Computed values

When dissociation of adsorbed HCOOH into adsorbed HCO and OH on Ir(111) with 1.9 ethylcyclopentadienyl (EtCp) per nm² already adsorbed (surface cell area 1.61 nm²) is calculated with harmonic transition-state theory on RPBE//rev-vdW-DF2, the log10 of the forward rate constant in s⁻¹ (200 °C) is 1.0, the log10 of the forward rate constant in s⁻¹ (300 °C) is 2.6, the log10 of the forward rate constant in s⁻¹ (400 °C) is 3.7 and the log10 of the backward rate constant in s⁻¹ (300 °C, per site at unit coverages) is 9.6.